{"compound": "bare, unpassivated amorphous HfO2", "system": "C atom (bonded to 3 H and C) of intact adsorbed EtOH, adsorbed at an areal density of 0.84/nm²", "method": "r2SCAN on r2SCAN+rVV10 geometries", "remark": "one small patch, and a learned potential made the glass; at best metastable, as a reacted form is lower", "ground-state QTAIM charge of C [e]": -0.01, "Bader charge of C with the core hole (hole charge included) [e]": -1.12, "increase in the adsorbate's Bader electron population with the core hole (an overestimate of the charge transfer)": 0.11}
{"compound": "Ir(111) (clean surface)", "system": "C atom (bonded to 3 H and N; one of 4 alike) of intact adsorbed Hf(NEtMe)4, adsorbed at an areal density of 0.63/nm²", "method": "r2SCAN on r2SCAN+rVV10 geometries", "ground-state QTAIM charge of C [e]": 0.30, "Bader charge of C with the core hole (hole charge included) [e]": -0.79, "increase in the adsorbate's Bader electron population with the core hole (an overestimate of the charge transfer)": 0.52, "range of initial-state C 1s core-level shifts among like atoms (max − min) [eV]": 0.49}
{"compound": "hydroxylated monoclinic ZrO2(-111) surface (4.5 bridging OH/nm²)", "system": "C atom (in CH3AlCl; bonded to 3 H and Al) of the adsorbed product of the step O-H* + AlMe2Cl → O-AlMeCl* + CH4, adsorbed at an areal density of 0.75/nm²", "method": "r2SCAN on r2SCAN+rVV10 geometries", "remark": "the product may have lower forms", "ground-state QTAIM charge of C [e]": -0.75, "Bader charge of C with the core hole (hole charge included) [e]": -1.39, "increase in the adsorbate's Bader electron population with the core hole (an overestimate of the charge transfer)": 0.13}
{"compound": "Pt(111) (clean surface)", "system": "C atom (bonded to 3 H and C) of intact adsorbed EtSH, adsorbed at an areal density of 0.94/nm²", "method": "r2SCAN on r2SCAN+rVV10 geometries", "ground-state QTAIM charge of C [e]": 0.01, "Bader charge of C with the core hole (hole charge included) [e]": -1.10, "increase in the adsorbate's Bader electron population with the core hole (an overestimate of the charge transfer)": 0.39}
{"compound": "clean TiN(100) surface", "system": "C atom (bonded to H, 2 C and Co) of intact adsorbed CoCp(CO)2, adsorbed at an areal density of 0.86/nm²", "method": "r2SCAN on r2SCAN+rVV10 geometries", "remark": "partly dissociated, with a bond stretched by over 18%", "ground-state QTAIM charge of C [e]": -0.18, "Bader charge of C with the core hole (hole charge included) [e]": -1.25, "increase in the adsorbate's Bader electron population with the core hole (an overestimate of the charge transfer)": 0.64}
{"compound": "amorphous Al2O3 with 7.2 OH per nm²", "system": "C atom (bonded to 3 H and C; one of 6 alike) of intact adsorbed 2,2,6,6-tetramethyl-3,5-heptanedione (enol), coverage 0.45 per nm²", "method": "r2SCAN on r2SCAN+rVV10 geometries", "remark": "one small patch, and a learned potential made the glass; the surface is metastable, as it has a lower form", "ground-state QTAIM charge of C [e]": -0.04, "Bader charge of C with the core hole (hole charge included) [e]": -1.11, "increase in the adsorbate's Bader electron population with the core hole (an overestimate of the charge transfer)": 0.06, "range of initial-state C 1s core-level shifts among like atoms (max − min) [eV]": 0.54}
{"compound": "p(2×2) asymmetric-dimer phase of clean Si0.5Ge0.5(100)", "system": "C atom (in C2H5Zn; bonded to 3 H and C) of reacted ZnEt2 (split into C2H5Zn (on Ge) and C2H5 (on Si)), adsorbed at an areal density of 0.82/nm²", "method": "r2SCAN on r2SCAN+rVV10 geometries", "remark": "one random arrangement of the alloy; other products may be lower", "ground-state QTAIM charge of C [e]": -0.04, "Bader charge of C with the core hole (hole charge included) [e]": -1.06, "increase in the adsorbate's Bader electron population with the core hole (an overestimate of the charge transfer)": 0.22}
{"compound": "Ru(0001), with a quarter layer of O in hcp hollows (2×2)", "system": "C atom (in CH3; bonded to 3 H, and to Ru of the surface) of reacted ZnMe2 (split into CH3Zn (on Ru) and CH3 (on Ru)), coverage 0.99 per nm²", "method": "r2SCAN on r2SCAN+rVV10 geometries", "remark": "other products may be lower", "ground-state QTAIM charge of C [e]": -0.29, "Bader charge of C with the core hole (hole charge included) [e]": -1.15, "increase in the adsorbate's Bader electron population with the core hole (an overestimate of the charge transfer)": 0.69}
{"compound": "wurtzite aluminum nitride", "space_group": "No. 186", "system": "defect pair of a carbon-for-nitrogen substitution and a zirconium-for-aluminum substitution, charge 0, atom: C with 3 Al at 1.92 Å and 1 Zr at 2.04 Å, part of the defect", "method": "DFT (r2SCAN)", "C Bader charge q (ground state) [e]": -2.60}
{"compound": "α-cristobalite SiO2(101) slab with single (Q3) silanols at a coverage of 4.9 nm⁻²", "system": "C atom (in a molecule with no bond to the surface; bonded to 2 H, C and P; one of 3 alike) of intact adsorbed PEt3, adsorbed at an areal density of 0.61/nm²", "method": "r2SCAN on r2SCAN+rVV10 geometries", "ground-state QTAIM charge of C [e]": -0.54, "Bader charge of C with the core hole (hole charge included) [e]": -1.32, "increase in the adsorbate's Bader electron population with the core hole (an overestimate of the charge transfer)": 0.07, "range of initial-state C 1s core-level shifts among like atoms (max − min) [eV]": 0.20}
{"compound": "Si(100)-(2×1) with two F atoms per dimer, one at each end", "system": "C atom (in C9H17HfN2; bonded to H, 2 C and Hf; one of 5 alike) of reacted HfCp(NMe2)3 (split into C9H17FHfN2 (with F from the slab, with no bond to the surface) and C2H6N (on Si)), adsorbed at an areal density of 0.85/nm²", "method": "r2SCAN on r2SCAN+rVV10 geometries", "remark": "other products may be lower", "ground-state QTAIM charge of C [e]": -0.18, "Bader charge of C with the core hole (hole charge included) [e]": -1.26, "increase in the adsorbate's Bader electron population with the core hole (an overestimate of the charge transfer)": 0.12, "range of initial-state C 1s core-level shifts among like atoms (max − min) [eV]": 0.08}
{"compound": "clean (001) face of TiSi2 in the C54 structure", "system": "C atom (in C6O5W; bonded to O and W; C-O 1.18 Å, C-W 1.99 Å; one of 3 alike) of reacted W(CO)6 (split into C6O5W (on Si and Ti) and O (on Si and Ti)), adsorbed at an areal density of 0.64/nm²", "method": "r2SCAN on r2SCAN+rVV10 geometries", "remark": "the thin slab distorts; the surface is metastable, as it has a lower form; other products may be lower", "ground-state QTAIM charge of C [e]": 0.67, "Bader charge of C with the core hole (hole charge included) [e]": -0.03, "increase in the adsorbate's Bader electron population with the core hole (an overestimate of the charge transfer)": 0.98, "range of initial-state C 1s core-level shifts among like atoms (max − min) [eV]": 0.37}
{"compound": "β-Si3N4(0001) (6.0 NH2/nm², 6.0 NH/nm²)", "system": "C atom (in a molecule with no bond to the surface; bonded to 3 H and N; one of 8 alike) of intact adsorbed Sn(NMe2)4, adsorbed at an areal density of 0.67/nm²", "method": "r2SCAN on r2SCAN+rVV10 geometries", "ground-state QTAIM charge of C [e]": 0.40, "Bader charge of C with the core hole (hole charge included) [e]": -0.74, "increase in the adsorbate's Bader electron population with the core hole (an overestimate of the charge transfer)": 0.05, "range of initial-state C 1s core-level shifts among like atoms (max − min) [eV]": 0.33}